compound; symmetry; theory; result
Sr2InAl3; Cm; r²SCAN; "mean Bader basin volume (Sr) 20.7 Å³; mean Bader basin volume (In) 35.4 Å³; mean Bader basin volume (Al) 26.8 Å³"
La7NiPt4; Cm; r²SCAN; "mean Bader basin volume (La) 25.7 Å³; mean Bader basin volume (Ni) 28.0 Å³; mean Bader basin volume (Pt) 35.3 Å³"
K2YGaCl6; R3; r2SCAN+rVV10; "mean Bader basin volume (K) 22.1 Å³; mean Bader basin volume (Y) 13.9 Å³; mean Bader basin volume (Ga) 23.2 Å³; mean Bader basin volume (Cl) 35.9 Å³"
LaSb3S6; P2_1/m; r2SCAN+rVV10; "mean Bader basin volume (La) 20.0 Å³; mean Bader basin volume (Sb) 23.4 Å³; mean Bader basin volume (S) 27.4 Å³"
Ba2InGa4Al3; P-4m2; r²SCAN; "mean Bader basin volume (Ba) 26.6 Å³; mean Bader basin volume (In) 25.4 Å³; mean Bader basin volume (Ga) 26.8 Å³; mean Bader basin volume (Al) 16.6 Å³"
Sr3Zr2O7; I4/mmm; r²SCAN; "mean Bader basin volume (Sr) 17.6 Å³; mean Bader basin volume (Zr) 9.6 Å³; mean Bader basin volume (O) 15.4 Å³"
Ba4Pd2Bi5; P2/m; r2SCAN+rVV10; "mean Bader basin volume (Ba) 29.3 Å³; mean Bader basin volume (Pd) 28.9 Å³; mean Bader basin volume (Bi) 40.8 Å³"
VWMo; Cm; r²SCAN; "mean Bader basin volume (V) 10.6 Å³; mean Bader basin volume (W) 17.9 Å³; mean Bader basin volume (Mo) 16.2 Å³"
V4Ru4Rh5; I4/m; r²SCAN; "mean Bader basin volume (V) 9.4 Å³; mean Bader basin volume (Ru) 15.3 Å³; mean Bader basin volume (Rh) 15.4 Å³"
Nb2PdAl3; P63/mmc; r²SCAN; "mean Bader basin volume (Nb) 17.4 Å³; mean Bader basin volume (Pd) 25.6 Å³; mean Bader basin volume (Al) 11.1 Å³"
Hf2CuAuGa2; P3m1; r²SCAN; "mean Bader basin volume (Hf) 14.6 Å³; mean Bader basin volume (Cu) 15.7 Å³; mean Bader basin volume (Au) 23.9 Å³; mean Bader basin volume (Ga) 17.1 Å³"
Sc4GeSeS2; P2/m; r²SCAN; "mean Bader basin volume (Sc) 11.1 Å³; mean Bader basin volume (Ge) 29.1 Å³; mean Bader basin volume (Se) 28.4 Å³; mean Bader basin volume (S) 25.9 Å³"
KCuZrTeS2; Cmcm; r2SCAN+rVV10; "mean Bader basin volume (K) 21.8 Å³; mean Bader basin volume (Cu) 13.5 Å³; mean Bader basin volume (Zr) 13.3 Å³; mean Bader basin volume (Te) 38.5 Å³; mean Bader basin volume (S) 31.4 Å³"
NiMnSnSe3; P21/m; r2SCAN+rVV10; "mean Bader basin volume (Ni) 13.3 Å³; mean Bader basin volume (Mn) 12.1 Å³; mean Bader basin volume (Sn) 21.2 Å³; mean Bader basin volume (Se) 28.1 Å³"
Zn2P2O7; C2; r²SCAN; "mean Bader basin volume (Zn) 11.2 Å³; mean Bader basin volume (P) 2.8 Å³; mean Bader basin volume (O) 17.0 Å³"
K2Se2O7; C2/c; r²SCAN; "mean Bader basin volume (K) 19.6 Å³; mean Bader basin volume (Se) 8.8 Å³; mean Bader basin volume (O) 17.6 Å³"
C17H16O4S; Cc; r2SCAN+rVV10; "mean Bader basin volume (C) 10.1 Å³; mean Bader basin volume (H) 6.1 Å³; mean Bader basin volume (O) 15.9 Å³; mean Bader basin volume (S) 25.3 Å³"
KSnF3; P-1; r²SCAN; "mean Bader basin volume (K) 19.2 Å³; mean Bader basin volume (Sn) 26.3 Å³; mean Bader basin volume (F) 15.9 Å³"
La4CoIn12; Im-3m; r²SCAN; "mean Bader basin volume (La) 23.9 Å³; mean Bader basin volume (Co) 16.7 Å³; mean Bader basin volume (In) 26.8 Å³"
Au2InGe; R-3m; r²SCAN; "mean Bader basin volume (Au) 24.4 Å³; mean Bader basin volume (In) 18.9 Å³; mean Bader basin volume (Ge) 16.2 Å³"
BaGa3Sn; I4mm; r²SCAN; "mean Bader basin volume (Ba) 27.4 Å³; mean Bader basin volume (Ga) 22.3 Å³; mean Bader basin volume (Sn) 30.4 Å³"
Tl2MnBr5; Cm; r2SCAN+U+rVV10; "mean Bader basin volume (Tl) 32.6 Å³; mean Bader basin volume (Mn) 12.2 Å³; mean Bader basin volume (Br) 34.7 Å³"
PdCu5Au2; I4/mmm; r²SCAN; "mean Bader basin volume (Pd) 15.2 Å³; mean Bader basin volume (Cu) 11.3 Å³; mean Bader basin volume (Au) 17.9 Å³"
SrFe2Al3; Cmcm; r²SCAN; "mean Bader basin volume (Sr) 20.1 Å³; mean Bader basin volume (Fe) 21.8 Å³; mean Bader basin volume (Al) 16.1 Å³"